Computed values

DFT-PBE run on wurtzite zinc monoxide, (10-10) facet, 5.7 Å thin film finished: theoretical smallest direct gap = 1.338 eV; vs experimental value: bulk ZnO (P63mc): band gap 3.35 eV (300 K)
DFT (r2SCAN) run on Si3C (R-3m), neutral Si vacancy (next to 3 C), 32-atom cell, Si-rich finished: formation energy = 3.49 eV
DFT-PBE run on GeSe2 (germanium(IV) selenide), neutral selenium vacancy defect (Vac_Se) in a sheet, 36 atoms/cell finished: height between the outermost atoms = 3.171 Å, mean outward shift of the defect site's first shell of neighbours = 0.310 Å, largest shift of a host atom = 0.311 Å
SevenNet-0 (machine-learned potential) run on TaNbN2 (No. 174) finished: formation energy = -0.94 eV/atom
LAK run on 1T-HfSe2 (P-3m1), sheet, 2 layers finished: electron affinity = 4.90 eV
DFT-PBE run on Al3PAsSb (No. 156) finished: lattice constant a = 4.112 Å, lattice constant c = 10.11 Å, density = 3.463 g/cm³, mean distance to the nearest neighbour = 2.474 Å, shortest distance between two atoms = 2.388 Å
PET-MAD-S 1.6 (machine-learned potential) run on NaGaF4 (Cmcm) finished: volume = 12.9 Å³/atom
HSEsol run on Zn6S5Se (No. 156), sulfur-site arsenic (As_S) (site 5 of 5), 1 out of 20 finished: theoretical gap between filled and empty levels = 0.000 eV
vdW-DF-cx run on Fe2SeTe (Pmmn), (100) surface, 7.8 Å film finished: net magnetic moment = 0.66 μB/atom
DFT-PBEsol run on Al3P2As (No. 156), (11-20) facet, 9.8 Å thin film finished: electron affinity = 4.76 eV
DFT-PBE run on SiC (carborundum) (No. 6) finished: density of states within about 0.4 eV of the Fermi level = 0.117 states/eV per atom
DFT (r2SCAN) run on CuPt-ordered GaAlAs2, arsenic-site silicon (Si_As) (next to 1 Al and 3 Ga), 1 out of 14 (remark: doubtful: it includes the strain energy of another functional's geometry) finished: substitution energy = 1.97 eV